We ran r²SCAN+rVV10 on an S atom (in F2S; bonded to 2 F, and to 2 Si of the surface) of reacted SF4 (split into F2S (on Si) and 2 × F (on Si)) on dimerized Si(100) (2×1) with a monolayer of H, one on each dimer atom (surface coverage 0.85 nm⁻²) (remark: other products may be lower) and found that its S-F bond distance is 1.76 Å, its minimum adsorbate–substrate bond length d(S–Si) is 2.28 Å, its longest S–Si bond length to the surface is 2.29 Å and its height z (z = 0 at the top heavy atom of the adsorbate-free surface) is -1.8 Å.